Crystal, Symmetry, Method, Result
tetragonal Ba4CaBi2O2, P4/mmm, HISS+SOC, "c44 22.76 GPa; maximum zone-centre vibrational frequency of the computational cell 424.2 cm^-1; energy of mixing ΔE_mix (reference states: Ba5Bi2O2 and Ca5Bi2O2, both in space group P4/mmm) -18.91 meV per atom; Poisson's ratio (Hill) 0.280; polycrystalline longitudinal sound velocity 3.421 km/s; v_t (polycrystal) 1.893 km/s"
hexagonal Ti4CuAl5, P-6m2, EAM (force field), c44 18.60 GPa; Poisson's ratio (Hill) 0.338; polycrystalline longitudinal sound velocity 5.341 km/s; v_t (polycrystal) 2.642 km/s; Debye temperature from elastic constants 343.9 K
rhombohedral LaCu3, R-3m, PET-OMat-S (machine-learned potential), c44 17.61 GPa; Poisson's ratio (Hill) 0.363; polycrystalline longitudinal sound velocity 3.771 km/s; v_t (polycrystal) 1.748 km/s; Debye temperature from elastic constants 220.4 K
TiWMo2Si8, P4/mmm, PET-OMat-S (machine-learned potential), c44 164.5 GPa; Poisson's ratio (Hill) 0.196; polycrystalline longitudinal sound velocity 7.539 km/s; v_t (polycrystal) 4.637 km/s; Debye temperature from elastic constants 635.8 K
tetragonal Ta2ZnAl, I4/mmm, SevenNet-l3i5 (machine-learned potential), c44 65.78 GPa; Poisson's ratio (Hill) 0.402
tetragonal Al4Sn2TeS, I-4, PET-MAD-S 1.6 (machine-learned potential), c44 34.86 GPa; Poisson's ratio (Hill) 0.264; polycrystalline longitudinal sound velocity 4.663 km/s; v_t (polycrystal) 2.639 km/s; Debye temperature from elastic constants 290.1 K
rhombohedral Ga7P4Sb3, R3m, PBEsol, "c44 34.60 GPa; Poisson's ratio (Hill) 0.249; hardness (Vickers, empirical estimate) 5.990 GPa; polycrystalline longitudinal sound velocity 4.913 km/s; v_t (polycrystal) 2.840 km/s; Debye temperature from elastic constants 327.4 K"
tetragonal Sr2WMoO8, I-4, PET-OMat-S (machine-learned potential), c44 28.26 GPa; maximum zone-centre vibrational frequency of the computational cell 865.8 cm^-1; Poisson's ratio (Hill) 0.300; polycrystalline longitudinal sound velocity 4.375 km/s; v_t (polycrystal) 2.339 km/s; Debye temperature from elastic constants 313.7 K